First-principles data

crystal; space group; case; theory; result
In7Te10; #155; -; HSE06+D3; heat of formation -0.36 eV per atom
TaNbC; P21/m; neutral C vacancy, C-rich; DFT (r2SCAN); defect formation energy 3.37 eV